DFT results

wurtzite CdSe [P63mc], interstitial Ti
functional: DD-RSH-CAM
remark: a lower state may be missing; this method missed its lab check on levels
zero-phonon line (ZPL) for electron capture at q = +3: 1.77 eV
E_rel (e⁻ capture at q = +3): 0.38 eV
average phonon energy ⟨ħω⟩ for electron trapping at a defect of charge +3: 21 meV
lower bound on the Huang–Rhys factor S for electron capture in charge state +3: 18.2
classical nonradiative multiphonon (NMP) barrier for electron capture in charge state +3: 1.27 eV
peak emission energy Eem for electron capture at charge +3 (if radiative): 1.39 eV

anatase (titanium dioxide), magnesium interstitial defect
functional: DD-RSH-CAM
d_min(Mg–O), q = +2: 1.91 Å
d_min(Mg–O), q = +1: 1.90 Å

InAl7N8 [Cm], W on Al's site, an ordered alloy, on the 4b site with 4 N neighbours at a mean 1.90 Å
functional: r²SCAN
d_min(W–N), q = +1: 2.00 Å
displacement of W from the lattice site in charge state +1: 0.17 Å

regular O atom near the a-HfO2/a-In2O3 interface, 6.5 Å into the amorphous In2O3 from interface 2, total charge +1, reaction: O-H → H on another O, sought towards the channel's middle
functional: HSE06 + transition-state theory with a kT/h prefactor
remark: one path at one site in one model; may include a change elsewhere in the stack; not checked against measurements
log10 kr (s⁻¹, ZPE-corrected, T = 125 °C): -0.4
log10 kr (s⁻¹, ZPE-corrected, T = 400 °C): 5.3

amorphous Ga-Zn oxide (Ga:Zn = 1:2), O atom (bonded to 1 Ga and 3 Zn; 2.63 Å from the defect) at an O vacancy holding two H (charge +2; as one H on metal and a hydroxyl; the missing O was bonded to 1 Ga and 3 Zn; nearest metals Ga at 1.9 Å, Zn at 1.9 Å, Zn at 2.1 Å, Zn at 2.8 Å and Zn at 3.3 Å)
functional: r²SCAN
remark: not checked against measurements; a learned potential made the glass; without the cell's charged background, about 0.2 eV higher per unit of positive charge; with the core hole its sign may differ
ΔEB(O 1s, initial state) with respect to the pristine-film O average: 0.71 eV
initial-state O 1s core-level binding energy shift relative to the same atom in the defect-free structure: 0.53 eV

clean amorphous InGaZnO4 surface, C atom (in C4H10Ga; bonded to 3 H and C; one of 2 alike) of reacted GaEt3 (split into C4H10Ga (on O) and C2H5 (on Ga)), adsorption density 0.86 nm⁻²
functional: HSE06 ΔSCF on r²SCAN+rVV10 geometries
remark: not checked against measurements; one small patch, and a learned potential made the glass; other products may be lower
C 1s BE shift from TEGa vapor (reference atom: C bonded to 3 H and C): -0.46 eV

NaCl-type lutetium bismuthide, r2SCAN-optimized geometry
functional: PBEsol + Boltzmann transport with a constant mean free path
remark: the same calculation in r2SCAN missed its lab check; without dispersion, so weakly bound layers or chains may lie too far apart; the mean Hall coefficient's sign depends on the scattering that is assumed
ordinary Hall effect (OHE) coefficient at 295 K (weak field, negative for electrons): -6.70 ×10⁻¹⁰ m³/C

C2H5 adsorbed on Al/Sc-terminated Al3Sc(111), periodic surface cell of 1.16 square nanometres
functional: RPBE//rev-vdW-DF2
remark: not checked against measurements; at best metastable in rev-vdW-DF2; a forced packing, past saturation
average formation energy per adsorbate at a coverage of 12.1 nm⁻², relative to gas-phase CH4 and H2: 4.06 eV

zircon-type hafnium silicate, phosphorus at the silicon position, total spin moment of 0 μB in the -1 charge state and 1 μB in the -2 charge state
functional: HSE06
remark: it has rearranged away from the named sites; one charge is never the lowest (negative U); the host itself traps this carrier about as well
(-/2-) level relative to the valence band maximum: 7.19 eV
(-/2-) level's depth below the conduction band minimum: 0.05 eV

amorphous Si3N4 with 4.3 NH2 and 4.3 NH per nm², reaction Mo(C6H6)2 → Mo(C6H6)* + C6H6, 1.16 nm² cell, gas at 10 Pa
functional: transition-state theory on rev-vdW-DF2//r²SCAN+rVV10
remark: this method missed its lab check on sticking probabilities; a lower path may exist; its edge-sharing tetrahedra may be unusually reactive; one patch of a glass that a learned potential made; the saddle may be that of another motion; the slab has a lower form
Arrhenius Ea of the reaction from the adsorbed state at 250 °C: 2.06 eV
log10 of the first-order rate constant for reaction of the adsorbed species, in s⁻¹, at 250 °C: -7.3
log10 of the back-reaction rate constant in s⁻¹ at 250 °C: 3.5

CH2NHCHC adsorbed on the Ni(111) surface
functional: RPBE//rev-vdW-DF2
remark: the same calculation in rev-vdW-DF2 missed its lab check
formation energy E_f with respect to gaseous CH4, NH3 and H2: 5.09 eV

polar o-Hf0.5Zr0.5O2 with 6.25% of the cations replaced by Si, uniform switching with polar-spacer interchange, (111) film, ε_biax = -2%, one quasirandom Hf15Zr15Si2O64 cell
functional: r²SCAN
remark: not checked against measurements
energy barrier to polarisation reversal, ΔEb: 11.3 meV per formula unit
energy offset of the reversed-polarization state from the starting state, without dopant migration: -0.8 meV per formula unit
switched charge density along c divided by two (Ps): 37.9 μC/cm²

gallium nitride (GaN), silicon at the gallium position, charge +1, C3v symmetry, local vibrational mode: the 5th highest of 5, in a phonon gap
functional: r²SCAN
remark: its lab check passed, but had no case like this
harmonic vibrational wavenumber: 393 1/cm
harmonic wavenumber for ²⁸Si → ³⁰Si isotopic substitution at the Si atom of the defect: 388 1/cm
mode wavenumber in the harmonic approximation (one N 1.79 Å from the defect's Si labelled as ¹⁵N rather than ¹⁴N): 391 1/cm

zinc-blende CdS [F-43m], Fe on Cd's site
functional: DD-RSH-CAM
remark: this method missed its lab check
most positive stable charge: 1 e
lowest stable net charge: 0.00 e

reaction [Zn(C3H4N2)(H2O)5]²⁺ ⇌ [Zn(C3H4N2)(OH)(H2O)3]⁺ + H2O + H⁺ in aqueous solution, ligand, in any protonation state: imidazole
functional: ωB97M-V/C-PCM//B3LYP-D4 with no outer waters and a literature proton hydration energy
remark: the same calculation in ωB97M-V/SMD missed its lab check
pKa (25 °C): 4.9

N2H4 adsorbed on Ru(0001) precovered with 2.5 acac per nm², 1.59 nm² cell, acac: acetylacetonate
functional: optB88-vdW//rev-vdW-DF2
remark: the same calculation in rev-vdW-DF2 missed its lab check on clean surfaces; the clean surface's cell may differ in width
adsorption energy penalty vs. the clean surface (positive = weaker binding): -0.64 eV

an isolated pair of neutral Br and Tc atoms, lowest electronic state found, classical scattering by the repulsive part of the potential, by centre-of-mass energy
functional: scalar-relativistic PBE0
remark: not checked against measurements
momentum transfer cross-section σmt at a collision energy of 100 eV: 4.63 Å²
momentum transfer cross-section σmt at a collision energy of 300 eV: 2.95 Å²
momentum transfer cross-section σmt at a collision energy of 1000 eV: 1.59 Å²
momentum transfer cross-section σmt at a collision energy of 3000 eV: 0.835 Å²

bare (110)-oriented molybdenum surface, C atom (bonded to H and 2 C, and to 3 Mo of the surface; one of 2 alike) of intact adsorbed MgCp2, adsorption density 0.89 nm⁻²
functional: PBEsol ΔSCF on r²SCAN+rVV10 geometries
remark: its lab check passed, but had no case like this; partly dissociated, with a bond stretched by over 18%
carbon 1s electron binding energy below the Fermi level after calibration against a single experimental peak: 284.79 eV

2×1 reconstruction of Si(100) with one NH2 and one H coadsorbed on each dimer and NH2 at the same end of every dimer in a row, (dimethylamino)trimethylsilane adsorbed, 1.18 nm² periodic slab model
functional: transition-state theory on optB88-vdW//r²SCAN+rVV10
remark: not checked against measurements
common logarithm of k_des in s⁻¹ for the molecularly adsorbed species leaving intact at 150 °C: 10.3
common logarithm of k_des in s⁻¹ for the molecularly adsorbed species leaving intact at 250 °C: 11.7
common logarithm of k_des in s⁻¹ for the molecularly adsorbed species leaving intact at 350 °C: 12.6
common logarithm of k_des in s⁻¹ for the molecularly adsorbed species leaving intact at 450 °C: 13.2

slab model of the monoclinic ZrO2 (111) surface (P21/c, free-standing, 5 cation layers), after adsorption of 1 H2O per 49 Å² on each of the two surfaces
functional: LDA on r²SCAN+rVV10 geometries
remark: not checked against measurements; sensitive to the arrangement of H
absolute difference in E_vac between the top and bottom surfaces: 0.00 eV

cubic indium oxide, potassium interstitial defect
functional: r²SCAN
Bader charge on K for defect charge state q = +1: 0.73 e

cubic indium arsenide (InAs) [F-43m], sessile Lomer edge dislocation, Burgers vector 1/2⟨110⟩, line along ⟨110⟩, glide plane (001), core structure: 5/7 ring, dipole array with cores 21 Å apart
functional: LAK on r²SCAN geometries
remark: the same calculation in HSE06 missed its lab check; the cell has little or no gap, so it may not be converged; the crystal between the cell's cores is strongly sheared; bands overlap or are partly filled
topmost filled level over both cores, measured from the top of the bulk valence band, at a bulk gap of 0.26 eV: 0.29 eV
lowest unoccupied state above the bulk valence band maximum, over both dislocation cores, for a bulk band gap of 0.26 eV: 0.29 eV

3C-SiC [F-43m], Sc on C's site, charge +3, Sc relaxed off the site, like an interstitial beside a vacancy, no free-carrier scattering
functional: HSE06 (partly with r²SCAN force constants) + T-matrix and Boltzmann transport
remark: the same calculation in r2SCAN missed its lab check on dopants that give free carriers; the defect's scattering is probably a little low; from a small supercell, whose images affect the defect strongly; rough, as an atom is too loosely held to be harmonic
defect concentration for a 10% reduction in lattice thermal conductivity at 300 K: 1.3e+18 cm^-3
defect concentration for a 50% reduction in lattice thermal conductivity at 300 K: 2.4e+19 cm^-3

AlN(10-10) surface with each top-layer Al capped by one NH2 and each top-layer N by one H, band of the symmetric N-H stretch of weakly hydrogen-bonded NH2 bonded to Al (3 modes per cell) at the reacting site before the step N-H* + Hf(NEtMe)4 → N-Hf(NEtMe)3* + HNEtMe, slab model with a cell area of 0.9 nm²
functional: r²SCAN+rVV10
average length of the stretching bonds: 1.015 Å
longitudinal Cartesian force constant between the bonded atoms: 40.4 eV/Å²
hydrogen-to-nitrogen distance in the hydrogen bond: 2.23 Å